DFT results

At the GGA-PBE level, the (1 0 0) surface plane of tetragonal LaRh2As2 in P4/nmm (8.7 Å thick layer) shows a work function of 3.94 eV.